Calculated properties

W3Al8 in C2/m / DFT (LDA) / electronic DOS in a window of about ±0.4 eV centered on the Fermi energy: 0.202 states/eV per atom
CaFeO2Cl in C2/m / DFT-PBEsol (remark: not the ground state) / electronic DOS in a window of about ±0.2 eV centered on the Fermi energy: 0.387 states/eV per atom / spin polarization near EF: -54.67 % / highest spin magnetic moment among all atomic sites: 3.119 Bohr magnetons
Fe5Ni6Cu(010) surface in Cmmm, 10.5 Å film / DFT-PBEsol / electronic DOS in a window of about ±0.2 eV centered on the Fermi energy: 0.922 states/eV per atom / spin polarization near EF: -52.80 % / highest spin magnetic moment among all atomic sites: 3.031 Bohr magnetons
lanthanum aluminum germanide in P63/mmc, Zr replacing La (ZrLa) (site 1 of 2), 1 in 12 / DFT-r2SCAN / ΔE_sub: 1.73 eV